DFT results

At the r2SCAN+rVV10 level, orthorhombic Bi2Se3 (Pnma) shows a hole density of states mass of 2.8 m_e, an effective density of valence states at 300 K of 1.2e+20 per cm³ and a distance to the next valence band of 0.00 eV.
At the r2SCAN+rVV10 level, orthorhombic LiHgSBr (Pmma, orthorhombic) shows a hole density of states mass of 3.7 m_e, an effective density of valence states at 300 K of 1.8e+20 per cm³ and a distance to the next valence band of 0.00 eV.
According to r2SCAN+rVV10, monoclinic NaBr·2H₂O (P2₁/c, monoclinic) has a hole density of states mass of 19 m_e, an effective density of valence states at 300 K of 2.1e+21 per cm³ and a distance to the next valence band of 0.00 eV.
According to r2SCAN+rVV10, monoclinic Ge(SO₄)₂·2H₂O (P2₁/c, monoclinic) has a hole density of states mass of 7.3 m_e, an effective density of valence states at 300 K of 5e+20 per cm³ and a distance to the next valence band of 0.00 eV.
According to r2SCAN+rVV10, orthorhombic TlNCl (Immm, orthorhombic) has a hole density of states mass of 3.6 m_e, an effective density of valence states at 300 K of 1.7e+20 per cm³ and a distance to the next valence band of 0.00 eV.
According to r2SCAN+rVV10, TlCdBr2F (P21/m) has a hole density of states mass of 5.8 m_e, an effective density of valence states at 300 K of 3.5e+20 per cm³ and a distance to the next valence band of 0.05 eV.
According to r2SCAN+rVV10, TlPbO2Br (P21/m) has a hole density of states mass of 3.0 m_e, an effective density of valence states at 300 K of 1.3e+20 per cm³ and a distance to the next valence band of 0.44 eV.
According to r2SCAN+U+rVV10, monoclinic CrBrCl (Cm, monoclinic) has a hole density of states mass of 8.0 m_e, an effective density of valence states at 300 K of 5.7e+20 per cm³ and a distance to the next valence band of its spin of 0.82 eV.
According to r2SCAN+rVV10, monoclinic Ge₂SiAs₃ (C2/m, monoclinic) has a hole density of states mass of 1.2 m_e, an effective density of valence states at 300 K of 3.5e+19 per cm³ and a distance to the next valence band of 0.36 eV.
According to r2SCAN+rVV10, monoclinic scandium tantalum sulfide (ScTaS₄) (C2/m, monoclinic) has a hole density of states mass of 2.3 m_e, an effective density of valence states at 300 K of 8.6e+19 per cm³ and a distance to the next valence band of 0.00 eV.
According to r2SCAN+rVV10, monoclinic manganese titanium sulfide (MnTiS₄) (P2/m, monoclinic) has a hole density of states mass of 0.61 m_e, an effective density of valence states at 300 K of 1.2e+19 per cm³ and a distance to the next valence band of its spin of 0.01 eV.
At the r2SCAN+rVV10 level, orthorhombic MgMoPoO₆ (P2₁2₁2, orthorhombic) shows a hole density of states mass of 5.1 m_e, an effective density of valence states at 300 K of 2.9e+20 per cm³ and a distance to the next valence band of 0.09 eV.